Calculated properties

K4Au7Ge2 (R-3m), r2SCAN structure
functional: r2SCAN+SOC
G/A (ballistic) across (0001): 0.214 ×10¹⁵ S/m²
G/A (ballistic) across (10-10): 0.145 ×10¹⁵ S/m²
G/A (ballistic) across (11-20): 0.143 ×10¹⁵ S/m²
G/A (ballistic) across (10-11): 0.149 ×10¹⁵ S/m²

bare β-Ga2O3 (010) surface, O atom (in C5H7O2; bonded to C, and to Ga of the surface; one of 2 alike) of reacted acetylacetone (enol) (split into C5H7O2 (on Ga) and H (on O)), adsorbed at a surface density of 0.73 × 10¹⁴ per cm²
functional: PBEsol ΔSCF on r2SCAN+rVV10 geometries
remark: its lab check passed, but had no case like this; the surface is metastable, as it has a lower form; other products may be lower
EB(O 1s) (adsorbate-free surface E_vac = 0, calibrated to one experimental line): 538.33 eV
oxygen 1s core-electron binding energy shift (ΔCEBE) from the same level in the substrate: 1.90 eV

MeCpH adsorbed on bare Cu(111), undissociated, 1.14 molecules/nm²
functional: rev-vdW-DF2
remark: the same calculation in r2SCAN+rVV10 missed its lab check
E_slab+ads − E_slab − E_ads,free: -0.71 eV

gas-phase dissociative ionization e⁻ + BHMe2 → BMe2⁺ + H + 2 e⁻
functional: CCSD(T)//ωB97X-D3(BJ)
remark: not checked against measurements
thermodynamic threshold (T = 0 K): 10.49 eV

the gas-phase dissociation RuBr2(CO)3⁻ → RuBr2(CO)2⁻ + CO
functional: ωB97M-V//ωB97X-D3(BJ)
remark: not checked against measurements
D(0 K): 0.81 eV

hexagonal TaN (P-6m2), WC structure, (0001) biaxial tension, equal in-plane strains, zero out-of-plane normal stress
functional: DFT (r2SCAN)
ΔV/V0 at 0.8% biaxial strain: 1.3 %
ΔV/V0 at 2% biaxial strain: 3.3 %
ΔV/V0 at 4% biaxial strain: 6.8 %
ΔV/V0 at 6% biaxial strain: 10.4 %
ΔV/V0 at 8% biaxial strain: 14.1 %
ΔV/V0 at 10% biaxial strain: 17.9 %

amorphous SiO2 surface with an OH density of 4.1 nm⁻², reaction O-H* + HfCp(NMe2)3 → O-Hf(C5H5)(NMe2)2* + HNMe2 (HfCp(NMe2)3 = (cyclopentadienyl)tris(dimethylamido)hafnium) at a full inhibitor layer of HCOOH (bound by HCOOH + OH* → CHO2* + H2O; 4.1 per nm²), less one molecule per cell,, 1.45 nm² supercell
functional: optB88-vdW//r2SCAN+rVV10
remark: not checked against measurements; one patch of a glass that a learned potential made; other bonds change too; the slab has a lower form
reaction energy with the products still adsorbed, referenced to the separated reactants: -2.00 eV
ΔEr for non-interacting reactants going to non-interacting products: -1.52 eV

HfCl4 adsorbed on amorphous Al2O3 with 7.2 OH per nm², coverage 0.90 per nm², intact
functional: RPA@PBEsol//r2SCAN+rVV10
remark: not checked against measurements; one small patch, and a learned potential made the glass; the surface is metastable, as it has a lower form; a bond of the surface opens
E_slab+ads − E_slab − E_ads,free: -2.30 eV

oxygen vacancy (V_O) in amorphous indium gallium zinc oxide with In:Ga:Zn = 5:1:3, electron chemical potential at the CBM, ½O2 as the reservoir
functional: HSE06 (relaxed in HSE06)
remark: a learned potential made the glass; not checked against measurements
root-mean-square deviation of the formation energy from its site average, charge +2: 0.57 eV

Mo(110) surface with a 1/2 ML (2×1) oxygen overlayer in threefold sites, F atom (bonded to 2 Mo of the surface; one of 2 alike) of reacted SF6 (split into F3S (on O) and 3 × F (on Mo)), adsorbed at a surface density of 0.89 × 10¹⁴ per cm²
functional: RPBE ΔSCF on r2SCAN+rVV10 geometries
remark: not checked against measurements; other products may be lower
BE(F 1s) + Φ(adsorbate-free surface) − BE(F 1s, F bonded to S in SF6 gas): -5.71 eV

beta-Si3N4, C-H pair (C(N)–H(i)), charge -1, spin 1/2, on the N site with 3 Si at a mean 1.74 Å, about Cs symmetry, nucleus: N with 3 Si at 1.70 to 1.73 Å, 1.73 Å from the atom with the most spin
functional: r2SCAN on HSE06 geometries
remark: this charge is never the stable one
¹⁴N quadrupole coupling constant e²qQ/h: -1.68 MHz
local spin population from Voronoi analysis: 0.075 electrons

bare, unpassivated (-111) surface of the monoclinic polymorph of HfO2, C atom (bonded to 2 H, N and C, and to Hf of the surface) of intact adsorbed Hf(NEtMe)4, adsorbed at a surface density of 0.76 × 10¹⁴ per cm²
functional: r2SCAN on r2SCAN+rVV10 geometries
C Bader charge (ground state): 0.33 e
QTAIM charge of C in the presence of the core hole, including the hole's charge: -0.75 e
change in adsorbate Bader electron population from the ground state to the core-hole state (overestimates electron transfer): 0.17